Calculated properties

formula  space group  functional  real part ε1 of the complex permittivity for 633 nm light  Im(ε) at 633 nm
tetragonal Fe₃CoAl₄  P4/mmm  DFT (r2SCAN)  3.4  24
orthorhombic ordered TiGa₀.₅Al₂.₅  Pbam  DFT (r2SCAN)  5.3  14
Ag2Te  Pmmn  DFT (r2SCAN)  12  12
tetragonal In₄Ga₅  I4/mmm  DFT (r2SCAN)  -49  21
monoclinic PaTcIn  C2/m  DFT (r2SCAN)  5.4  25
cubic Sc₁₂Cu₆In  Im3̄  DFT (r2SCAN)  -6.3  17
YMoC2  Pnma  DFT (r2SCAN)  3.6  19
orthorhombic MnCuSb₂  Amm2  DFT (r2SCAN)  -12  21
Rh2Zn  Cm  DFT (r2SCAN)  -16  28
tetragonal La₂Ag₃InAl₄  P4̄m2  DFT (r2SCAN)  -0.01  21
hexagonal SrLa₂Zn₆  P6/mmm  DFT (r2SCAN)  -8.9  11
orthorhombic CaAg₆Zn₆  Immm  DFT (r2SCAN)  -20  12